ZrMo2O8 (space group P-3m1) was studied in optB88-vdW (remark: doubtful: it relaxed to a cell whose proportions differ from the given one's by over 8%; without LO-TO splitting), where its highest zone-center phonon frequency equals 975 cm⁻¹.